Simulation summary

Tl3PoF [Pm-3m] by DFT (r2SCAN) -> incompressibility 30 GPa